First-principles data

Crystal  Symmetry  System  Theory  Remark  Calculated smallest direct gap [eV]
SrSe4  C2/c  -  HISS  doubtful: this method may have relaxed the cell to another structure than the given one  2.315
Sn2ZrSr2BaO9  No. 156  -  evGW0@r2SCAN  -  5.597
ZrBa2GeO6  No. 123  -  GW (G0W0@PBEsol)  -  3.810
LiZrRhPb  F-43m  -  DFT (r2SCAN)  -  1.954
BeCdZn2S4  I-42m  -  DFT (r2SCAN)  -  2.874
ZrHf3Se8  No. 164  under 2 GPa  PBE0-1/3  -  2.780
In3GaAlP5  R3m  -  hybrid DFT (HSE06)  -  1.620
Sr2PbS3  P-3m1  -  HISS  -  3.080